Calculated properties

According to optB86b-vdW on r2SCAN geometries, Ir migration by the vacancy mechanism in RhAl (space group Pm-3m) (on Rh's site, paired with a vacancy of Rh) (remark: not checked against measurements) has an impurity–vacancy binding energy (positive if attractive) of 0.09 eV.

At the r²SCAN level, vacancy-mediated Zn diffusion in HfC (hafnium(IV) carbide) (space group Fm3̄m) (substituting for Hf, as a complex with a vacant Hf site) (remark: not checked against measurements) shows an impurity–vacancy binding energy (positive if attractive) of 2.41 eV.

At the r²SCAN level, vacancy-mediated Cu diffusion in ZrSi₂ (zirconium disilicide) (space group Cmcm) (on Si's site, paired with a Si vacancy, axes c < a < b) (remark: not checked against measurements) shows an impurity–vacancy binding energy (positive if attractive) of -0.37 eV.

According to PBEsol on r2SCAN geometries, vacancy-mediated Ni diffusion in Al1 C1 Ti2 (space group P6₃/mmc) (substituting for Al, as a complex with a vacant Al site) (remark: not checked against measurements) has an impurity–vacancy binding energy (positive if attractive) of 0.23 eV.

According to r²SCAN, vacancy-mediated Hf diffusion in ZrN (zirconium(III) nitride) (space group Fm3̄m) (substituting for Zr, as a complex with a vacant Zr site) (remark: not checked against measurements) has an impurity–vacancy binding energy (positive if attractive) of 0.06 eV.

According to RPBE on r2SCAN geometries, vacancy-mediated Y diffusion in TiN (titanium(III) nitride) (space group Fm3̄m) (substituting for Ti, as a complex with a vacant Ti site) (remark: not checked against measurements) has an impurity–vacancy binding energy (positive if attractive) of 0.06 eV.

According to r²SCAN, Ru migration by the vacancy mechanism in Ni2Si (space group Pnma) (on Ni's site, paired with a vacancy of Ni, axes b < a < c) (remark: not checked against measurements) has an impurity–vacancy binding energy (positive if attractive) of 0.13 eV.

According to r²SCAN, vacancy-mediated Au diffusion in VN (vanadium(III) nitride) (space group P6̄m2) (substituting for N, as a complex with a vacant N site) (remark: not checked against measurements) has an impurity–vacancy binding energy (positive if attractive) of 1.26 eV.

At the PBEsol on r2SCAN geometries level, Be migration by the vacancy mechanism in TiAl3 (space group I4/mmm) (on Al's site, paired with a vacancy of Al) (remark: not checked against measurements; the host rearranges differently round the pair and the lone vacancy; in the lowest pair an atom of Ti has filled the Al vacancy and left its own site empty) shows an impurity–vacancy binding energy (positive if attractive) of 0.14 eV.

At the RPBE on r2SCAN geometries level, vacancy-mediated Pd diffusion in NbC (niobium(IV) carbide) (space group Fm3̄m) (substituting for C, as a complex with a vacant C site) (remark: not checked against measurements; the ideal crystal is unstable in this method) shows an impurity–vacancy binding energy (positive if attractive) of 0.01 eV.

At the r²SCAN level, vacancy-mediated Hf diffusion in Ni₃Si (trinickel silicide) (space group Pm3̄m) (initial configuration Hf on Ni site plus V(Ni), ground-state pair has Hf shifted to the Si site) (remark: not checked against measurements; the host rearranges differently round the pair and the lone vacancy) shows an impurity–vacancy binding energy (positive if attractive) of 0.61 eV.

At the r²SCAN level, vacancy-mediated Ni diffusion in ZrC (zirconium(IV) carbide) (space group Fm3̄m) (substituting for C, as a complex with a vacant C site) (remark: not checked against measurements) shows an impurity–vacancy binding energy (positive if attractive) of 0.15 eV.

At the RPBE on r2SCAN geometries level, vacancy-mediated vanadium diffusion in NbSi₂ (niobium disilicide) (space group P6₂22) (substituting for Nb, as a complex with a vacant Nb site) (remark: not checked against measurements) shows an impurity–vacancy binding energy (positive if attractive) of 0.08 eV.

According to RPBE on r2SCAN geometries, vacancy-mediated Hf diffusion in Ru1 Ti1 (space group Pm3̄m) (substituting for Ti, as a complex with a vacant Ti site) (remark: not checked against measurements) has an impurity–vacancy binding energy (positive if attractive) of 0.10 eV.

According to optB86b-vdW on r2SCAN geometries, vacancy-mediated Na diffusion in HfB₂ (hafnium diboride) (space group P6/mmm) (substituting for Hf, as a complex with a vacant Hf site) (remark: not checked against measurements; may not be converged with the cell's size) has an impurity–vacancy binding energy (positive if attractive) of -0.51 eV.

At the r²SCAN level, vacancy-mediated Zr diffusion in HfN (hafnium(III) nitride) (space group Fm3̄m) (substituting for Hf, as a complex with a vacant Hf site) (remark: not checked against measurements) shows an impurity–vacancy binding energy (positive if attractive) of -0.01 eV.

At the optB86b-vdW on r2SCAN geometries level, Cu migration by the vacancy mechanism in IrSi (space group Pnma) (on Ir's site, paired with a vacancy of Ir, axes b < a < c) (remark: not checked against measurements) shows an impurity–vacancy binding energy (positive if attractive) of 0.03 eV.

At the RPBE on r2SCAN geometries level, vacancy-mediated K diffusion in TaC (tantalum(IV) carbide) (space group Fm3̄m) (substituting for Ta, as a complex with a vacant Ta site) (remark: not checked against measurements) shows an impurity–vacancy binding energy (positive if attractive) of -0.13 eV.

According to RPBE on r2SCAN geometries, vacancy-mediated W diffusion in Al3 Ru2 (space group I4/mmm) (substituting for Ru, as a complex with a vacant Ru site) (remark: not checked against measurements) has an impurity–vacancy binding energy (positive if attractive) of 0.24 eV.

According to PBEsol on r2SCAN geometries, vacancy-mediated Os diffusion in TiC (titanium(IV) carbide) (space group Fm3̄m) (substituting for Ti, as a complex with a vacant Ti site) (remark: not checked against measurements) has an impurity–vacancy binding energy (positive if attractive) of 0.59 eV.

At the PBEsol on r2SCAN geometries level, vacancy-mediated Rh diffusion in NbN (niobium(III) nitride) (space group P6̄m2) (substituting for N, as a complex with a vacant N site) (remark: not checked against measurements) shows an impurity–vacancy binding energy (positive if attractive) of 0.87 eV.

According to r²SCAN, vacancy-mediated Si diffusion in NiAl (nickel monoaluminide) (space group Pm3̄m) (initial configuration Si on Ni site plus V(Ni), ground-state pair has Si shifted to the Al site) (remark: not checked against measurements; the host rearranges differently round the pair and the lone vacancy) has an impurity–vacancy binding energy (positive if attractive) of 0.21 eV.

According to r²SCAN, vacancy-mediated Hf diffusion in Al1 Os1 (space group Pm3̄m) (initial configuration Hf on Os site plus V(Os), ground-state pair has Hf shifted to the Al site) (remark: not checked against measurements; the host rearranges differently round the pair and the lone vacancy) has an impurity–vacancy binding energy (positive if attractive) of 0.61 eV.

At the r²SCAN level, Sc migration by the vacancy mechanism in Mo3Al (space group Pm-3n) (on Mo's site, paired with a vacancy of Mo) (remark: not checked against measurements) shows an impurity–vacancy binding energy (positive if attractive) of 0.79 eV.

At the RPBE on r2SCAN geometries level, vacancy-mediated Rh diffusion in Al3 Ni2 (space group P3̄m1) (substituting for Ni, as a complex with a vacant Ni site) (remark: not checked against measurements) shows an impurity–vacancy binding energy (positive if attractive) of 0.04 eV.

At the PBEsol on r2SCAN geometries level, vacancy-mediated Au diffusion in PtAl₂ (platinum dialuminide) (space group Fm3̄m) (substituting for Al, as a complex with a vacant Al site) (remark: not checked against measurements) shows an impurity–vacancy binding energy (positive if attractive) of 0.02 eV.

According to r²SCAN, La migration by the vacancy mechanism in Pd2Si (space group P-62m) (on Pd's site, paired with a vacancy of Pd) (remark: not checked against measurements; the host rearranges differently round the pair and the lone vacancy) has an impurity–vacancy binding energy (positive if attractive) of 0.66 eV.

According to PBEsol on r2SCAN geometries, vacancy-mediated Rh diffusion in Al1 Ir1 (space group Pm3̄m) (substituting for Al, as a complex with a vacant Al site) (remark: not checked against measurements; may not be converged with the cell's size) has an impurity–vacancy binding energy (positive if attractive) of -0.18 eV.

According to PBEsol on r2SCAN geometries, vacancy-mediated Ni diffusion in N3 Nb4 (space group I4/mmm) (substituting for Nb, as a complex with a vacant Nb site) (remark: not checked against measurements) has an impurity–vacancy binding energy (positive if attractive) of 0.26 eV.

At the RPBE on r2SCAN geometries level, vacancy-mediated Re diffusion in NbB₂ (niobium diboride) (space group P6/mmm) (substituting for Nb, as a complex with a vacant Nb site) (remark: not checked against measurements) shows an impurity–vacancy binding energy (positive if attractive) of 0.17 eV.

According to RPBE on r2SCAN geometries, vacancy-mediated Ga diffusion in Ta₂C (ditantalum carbide) (space group P3̄m1) (substituting for Ta, as a complex with a vacant Ta site) (remark: not checked against measurements) has an impurity–vacancy binding energy (positive if attractive) of 0.75 eV.

At the optB86b-vdW on r2SCAN geometries level, vacancy-mediated Ca diffusion in Al1 Sc1 (space group Pm3̄m) (substituting for Sc, as a complex with a vacant Sc site) (remark: not checked against measurements) shows an impurity–vacancy binding energy (positive if attractive) of 0.09 eV.